Calculated properties

formula, space group, system, functional, remark, result
NaHS, R3m, "(11-20) surface, 19.9 Å film", r2SCAN meta-GGA, -, electron affinity 1.80 eV
rhombohedral GST124, R3m, "Si_Te defect (next to 6 Sb), 1 in 28", HSE06 hybrid DFT, doubtful, calculated width of the largest electronic gap close to E_F 0.384 eV
rhombohedral LaIr2PdAl4, R-3m, "(10-10) facet, 6.1 Å film", BLYP, -, density of states within about 0.2 eV of the Fermi energy 0.614 states/eV per atom
HfTiSe4, Imma, "(110) surface, 10.3 Å film", vdW-DF-cx, -, IP 5.51 eV
orthorhombic ZrTiAs2Te2, Imm2, "neutral Zr_Ti defect, 30-atom cell", PBEsol+DMFT, -, long-time d-shell moment in the paramagnet (maximum over sites) 0.044 Bohr magnetons; largest instantaneous d-shell moment m_inst 1.606 Bohr magnetons
tetragonal LaIrPdGa2, P4/nmm, -, r2SCAN meta-GGA, -, density of states within about 0.2 eV of the Fermi energy 0.787 states/eV per atom
tetragonal HfPtPd2, I4/mmm, "(100) facet, 9.9 Å film", BEEF-vdW, -, density of states within about 0.2 eV of the Fermi energy 0.381 states/eV per atom
tetragonal Pd15AuSn4, P4/mmm, "neutral Pd_Sn defect (site 2 of 2), 40-atom cell, from the pure elements", PET-MAD-S 1.6 (machine-learned potential), -, formation enthalpy 1.80 eV
LiAlTe2, I-42d, "(110) surface, 20.2 Å film", r2SCAN meta-GGA, -, surface formation energy 0.39 J m-2
rhombohedral germanium phosphide, R-3m, -, optB86b-vdW, -, density of states within about 0.2 eV of the Fermi energy 0.053 states/eV per atom
trigonal MgRh2Zn3Si2, P3m1, "Bi_Si defect (site 1 of 2), 1 in 8", DFT (PBEsol), -, density of states within about 0.4 eV of the Fermi energy 0.208 states/eV per atom
hexagonal MoCr2, P63/mmc, "neutral Cr_Mo defect, 36-atom cell", r2SCAN meta-GGA, doubtful, density of states within about 0.4 eV of the Fermi energy 1.166 states/eV per atom; spin polarisation in the vicinity of the Fermi level 1.98 %; total spin moment per cell 3.707 Bohr magnetons; largest local magnetic moment (spin contribution) 2.885 Bohr magnetons
tetragonal Ca2InBi5, I4/mmm, -, DFT (PBEsol), -, density of states within about 0.4 eV of the Fermi energy 0.490 states/eV per atom
BaCuTeO6, P312, "(11-20) surface, 10.3 Å film", SG4, doubtful: it includes the strain energy of another functional's geometry, surface formation energy 0.89 J m-2
NiAl7, Fm-3m, "Si substituting for Al (next to 12 Al), 1 in 28", MS-PBEl, doubtful: it includes the strain energy of another functional's geometry, substitution energy E_sub 0.39 eV
NbMnFeAl, F-43m, "Mo substituting for Nb, 1 in 8", DFT (PBEsol), -, density of states within about 0.4 eV of the Fermi energy 0.916 states/eV per atom; spin polarisation in the vicinity of the Fermi level -47.31 %; total spin moment per cell 6.621 Bohr magnetons; largest local magnetic moment (spin contribution) 0.691 Bohr magnetons
tetragonal Nb2Pd9Zn, P4/mmm, "neutral Zn_Nb defect, 24-atom cell", HSE06 hybrid DFT, "doubtful: the average over energy may be far from the value at the Fermi level itself, and can even change the other way", density of states within about 0.4 eV of the Fermi energy 0.300 states/eV per atom
monoclinic aluminum niobate, P2/c, "(001) facet, 9.7 Å film", HSE03, -, electron affinity 3.61 eV
tetragonal WRu3Si2, P4/mmm, -, r2SCAN meta-GGA, -, density of states within about 0.4 eV of the Fermi energy 0.368 states/eV per atom
tetragonal ScAg8, I4/mmm, -, HSEsol, -, calculated band gap 0.00 eV
L12 ytterbium trialuminide, -, "(311) facet, 7.6 Å film", DFT-LDA, doubtful: it includes the strain energy of another functional's geometry, surface formation energy 1.22 J m-2
orthorhombic LaCrSe3, Pnma, "(010) facet, 7.9 Å film", r2SCAN meta-GGA, -, largest local magnetic moment (spin contribution) 3.117 Bohr magnetons
cubic ScHfRhZn, F-43m, "Fe_Rh defect, 1 in 8", DFT (PBEsol), -, substitution energy E_sub 1.26 eV
monoclinic InSbS, C2/m, -, rVV10, -, lowest optical phonon frequency at Γ (imaginary shown as negative) 45.47 cm^-1